DFT-r2SCAN predicts that RhRu6Ti in Fm-3m has an atomic volume of 13.7 Å³/atom.

DFT-r2SCAN predicts that PdAg3 in I4/mmm has an atomic volume of 16.6 Å³/atom.

DFT-r2SCAN predicts that ordered Y2Hf0.5Zr0.5N3 in C2/m has an atomic volume of 13.5 Å³/atom.

SevenNet-0 (machine-learned potential) predicts that LaZnAl in Imm2 (+1% biaxial strain in the (001) plane) has an atomic volume of 23.6 Å³/atom.

DFT-PBEsol gives NiCoZr2 in P21/m ((001) biaxial strain, ε = +0.5%) an atomic volume of 15.9 Å³/atom.

DFT-HSE06 gives NiPtIr2 in I-4m2 ((001) biaxial strain, ε = +1.5%) an atomic volume of 13.6 Å³/atom.

DFT-r2SCAN gives ordered Zn0.5Hg0.5Te0.5Se0.5 in Cm an atomic volume of 28.7 Å³/atom.

HSE12s gives ordered Cd0.2Zn0.8S0.6Te0.4 in R3m (at 1 GPa) an atomic volume of 24.2 Å³/atom.